Simulation summary

InGaZnO4 (amorphous), Zn atom (bonded to 4 O; to 3 O without the defect; 2.71 Å from the defect) at interstitial H (charge -1; as a hydroxyl; nearest metals Zn at 2.6 Å, Zn at 2.7 Å, In at 2.7 Å, Ga at 3.1 Å and Ga at 3.3 Å) by LAK on r2SCAN geometries (remark: such values missed their lab check; a learned potential made the glass; metals trap two of the electrons, and in HSE06 such forms are almost never as stable as charge +1; includes a lasting rearrangement of the glass) => nuclear quadrupole coupling constant C_Q of ⁶⁷Zn 36.3 MHz
a-In-Zn-O (cation ratio In:Zn = 1:3), Zn atom (bonded to 4 O; 2.62 Å from the defect) at interstitial H (charge -1; as H on metal; nearest metals In at 2.0 Å, In at 2.1 Å, Zn at 2.4 Å, Zn at 2.6 Å and Zn at 2.7 Å) by LAK on r2SCAN geometries (remark: such values missed their lab check; a learned potential made the glass; usually not the lowest form at this charge) => nuclear quadrupole coupling constant C_Q of ⁶⁷Zn 15.0 MHz
amorphous In-Zn oxide (In:Zn = 1:1), Zn atom (bonded to 4 O; 3.87 Å from the defect) at an O vacancy (charge 0; the missing O was bonded to 3 In and 1 Zn; nearest metals Zn at 1.9 Å, In at 2.1 Å, In at 2.2 Å, In at 2.7 Å and Zn at 3.3 Å) by HSE06 on r2SCAN geometries (remark: such values missed their lab check; a learned potential made the glass; the structure isn't a minimum in HSE06; it may ionize in a larger cell) => nuclear quadrupole coupling constant C_Q of ⁶⁷Zn 19.8 MHz
amorphous 1:3:2 indium-gallium-zinc oxide, Zn atom (bonded to 4 O at 1.89 to 2.09 Å), quenched, defect-free, sample ID 4 by LAK on r2SCAN geometries (remark: such values missed their lab check; a learned potential made the glass) => nuclear quadrupole coupling constant C_Q of ⁶⁷Zn 23.1 MHz
amorphous 4:2:3 indium-gallium-zinc oxide, Zn atom (bonded to 4 O at 1.89 to 2.03 Å), quenched, defect-free, sample ID 6 by DFT-r2SCAN (remark: such values missed their lab check; a learned potential made the glass) => nuclear quadrupole coupling constant C_Q of ⁶⁷Zn 24.7 MHz, quadrupolar asymmetry parameter ηQ 0.20
amorphous 1:1:2 indium-gallium-zinc oxide, Zn atom (bonded to 5 O at 1.94 to 2.43 Å), quenched, defect-free, sample ID 3 by LAK on r2SCAN geometries (remark: such values missed their lab check; a learned potential made the glass) => nuclear quadrupole coupling constant C_Q of ⁶⁷Zn -26.4 MHz
amorphous In-Zn oxide (In:Zn = 2:1), Zn atom (bonded to 4 O at 1.88 to 2.02 Å), defect-free, quenched sample 2 by LAK on r2SCAN geometries (remark: such values missed their lab check; a learned potential made the glass) => nuclear quadrupole coupling constant C_Q of ⁶⁷Zn 18.7 MHz
a-Ga-Zn-O (cation ratio Ga:Zn = 1:5), Zn atom (bonded to 4 O; 3.76 Å from the defect) at an O vacancy (charge 0; the missing O was bonded to 4 Zn; nearest metals Zn at 1.4 Å, Zn at 1.9 Å, Zn at 1.9 Å, Ga at 3.3 Å and Zn at 3.5 Å) by LAK on r2SCAN geometries (remark: such values missed their lab check; a learned potential made the glass) => nuclear quadrupole coupling constant C_Q of ⁶⁷Zn -19.3 MHz
amorphous 3:1:2 indium-gallium-zinc oxide, Zn atom (bonded to 3 O and 1 H; to 4 O without the defect; 1.79 Å from the defect) at an O vacancy holding one H (charge -1; as H on metal; the missing O was bonded to 1 In, 1 Ga and 2 Zn; nearest metals Zn at 1.9 Å, Ga at 1.9 Å, Zn at 2.4 Å, In at 3.2 Å and Ga at 3.4 Å) by LAK on r2SCAN geometries (remark: such values missed their lab check; a learned potential made the glass; it may ionize in a larger cell; metals trap two of the electrons, and in HSE06 such forms are almost never as stable as charge +1) => nuclear quadrupole coupling constant C_Q of ⁶⁷Zn -17.6 MHz
amorphous 1:3:6 indium-gallium-zinc oxide, Zn atom (bonded to 5 O; to 4 O without the defect; 2.52 Å from the defect) at interstitial H (charge -1; as a hydroxyl; nearest metals Ga at 2.3 Å, Zn at 2.4 Å, Zn at 2.5 Å, Zn at 2.6 Å and Zn at 2.6 Å) by HSE06 on r2SCAN geometries (remark: such values missed their lab check; a learned potential made the glass; metals trap two of the electrons, and in HSE06 such forms are almost never as stable as charge +1; includes a lasting rearrangement of the glass) => nuclear quadrupole coupling constant C_Q of ⁶⁷Zn 13.1 MHz
amorphous In-Ga-Zn oxide (In:Ga:Zn = 2:1:2), Zn atom (bonded to 4 O; 2.69 Å from the defect) at an O vacancy holding two H (charge +2; as one H on metal and a hydroxyl; the missing O was bonded to 2 In and 2 Zn; nearest metals In at 2.2 Å, In at 2.6 Å, Zn at 2.7 Å, Zn at 3.0 Å and In at 3.8 Å) by HSE06 on r2SCAN geometries (remark: such values missed their lab check; a learned potential made the glass; the structure isn't a minimum in HSE06; the sign means little, as η is near 1) => nuclear quadrupole coupling constant C_Q of ⁶⁷Zn -38.8 MHz
amorphous 5:1:6 indium-gallium-zinc oxide, Zn atom (bonded to 5 O; 3.93 Å from the defect) at an O vacancy (charge 0; the missing O was bonded to 2 In and 2 Zn; nearest metals In at 1.6 Å, Zn at 1.8 Å, Zn at 2.1 Å, In at 2.3 Å and Ga at 3.7 Å) by LAK on r2SCAN geometries (remark: such values missed their lab check; a learned potential made the glass) => nuclear quadrupole coupling constant C_Q of ⁶⁷Zn -25.0 MHz
amorphous In-Ga-Zn oxide (In:Ga:Zn = 3:2:1), Zn atom (bonded to 4 O; 2.36 Å from the defect) at an O vacancy holding one H (charge -1; as H on metal; the missing O was bonded to 2 In, 1 Ga and 1 Zn; nearest metals Ga at 2.1 Å, In at 2.1 Å, Zn at 2.4 Å, In at 2.5 Å and In at 3.6 Å) by DFT-r2SCAN (remark: such values missed their lab check; a learned potential made the glass; metals trap two of the electrons, and in HSE06 such forms are almost never as stable as charge +1; includes a lasting rearrangement of the glass) => nuclear quadrupole coupling constant C_Q of ⁶⁷Zn 18.3 MHz, quadrupolar asymmetry parameter ηQ 0.69
a-Ga-Zn-O (cation ratio Ga:Zn = 1:2), Zn atom (bonded to 4 O; 3.42 Å from the defect) at interstitial H (charge -1; as H on metal; nearest metals Ga at 1.6 Å, Zn at 1.8 Å, Zn at 2.8 Å, Ga at 2.9 Å and Ga at 2.9 Å) by DFT-r2SCAN (remark: such values missed their lab check; a learned potential made the glass; usually not the lowest form at this charge) => nuclear quadrupole coupling constant C_Q of ⁶⁷Zn -16.2 MHz, quadrupolar asymmetry parameter ηQ 0.72
amorphous 3:1:1 indium-gallium-zinc oxide, Zn atom (bonded to 4 O; to 5 O without the defect; 2.43 Å from the defect) at an O vacancy holding one H (charge +1; as H on metal; the missing O was bonded to 1 In and 3 Zn; nearest metals Zn at 2.0 Å, Zn at 2.1 Å, Zn at 2.4 Å, In at 2.5 Å and In at 3.0 Å) by HSE06 on r2SCAN geometries (remark: such values missed their lab check; a learned potential made the glass) => nuclear quadrupole coupling constant C_Q of ⁶⁷Zn -20.7 MHz
amorphous In-Ga-Zn oxide (In:Ga:Zn = 2:2:1), Zn atom (bonded to 4 O at 1.91 to 2.05 Å), defect-free, quenched sample 4 by HSE06 on r2SCAN geometries (remark: such values missed their lab check; a learned potential made the glass) => nuclear quadrupole coupling constant C_Q of ⁶⁷Zn -18.4 MHz